Simulation summary

Compound  Symmetry  System  Method  (110) out-of-plane strain [%]
Al3PSb2  I-4m2, No. 119  -1% biaxial strain in the (110) plane  r²SCAN  0.933
Ta2Si3C4Ge  I-4m2  -3% biaxial strain in the (110) plane  r²SCAN  3.291
chalcopyrite LiInTe2  -  +2.4% biaxial strain in the (110) plane  r²SCAN  -1.820
ordered Sn0.75Ge0.25O2  P-4m2, No. 115  +1% biaxial strain in the (110) plane  r²SCAN  -1.123
PdNiGe  P4/nmm, No. 129  -1.5% biaxial strain in the (110) plane  r²SCAN  1.412
AgGaTe2  I-42d  +1.5% biaxial strain in the (110) plane  HSE  -1.166
Zr3GeO8  I-42m, No. 121  -2% biaxial strain in the (110) plane  r²SCAN  1.645
GaB2N2P  I-4m2, No. 119  -1.5% biaxial strain in the (110) plane  r²SCAN  1.022